1. monoclinic Sr₂SiO₄, strontium-site rubidium (8-fold site), on 1 of 8 sublattice sites: PBEsol substitution energy E_sub 5.2 eV
2. YbIr (space group Pm-3m), (110) surface, 11.6 Å film: PET-OMat-S (machine-learned potential) surface energy 1.4 J/m²
3. V₂BaF₆ (space group P3̄1m), (112̄0) facet, 11.0 Å thick film: HSE06 (remark: not the ground state) surface energy 0.6 J/m²
4. Ru₃Nb₅ (space group P4/mmm), (110) facet, 4.5 Å thick film: WC calculated band-gap energy 0.0 eV
5. Sc4Al2As5Se (space group P1): AM05 (remark: doubtful: it includes the strain energy of another functional's geometry) ΔE_f -1.0 eV atom⁻¹
6. Ta2NbN3 (space group P63/mmc), neutral B interstitial, 48-atom cell: vdW-DF-cx density of electronic states g(E) within roughly 0.4 eV on either side of the Fermi level 0.303 states/eV per atom
7. AlYSi (space group I4₁md), (110) facet, 7.2 Å thick film: WC (remark: doubtful: it includes the strain energy of another functional's geometry) surface energy 1.3 J/m²
8. ZnSrCl₄ (space group I4₁/a): PBEsol polycrystalline shear modulus in the Voigt-Reuss-Hill approximation 14.59 GPa, VRH Young's modulus 38.74 GPa, elastic tensor component C11 60.34 GPa, elastic tensor component C12 29.99 GPa, elastic tensor component C13 26.75 GPa, elastic tensor component C33 51.81 GPa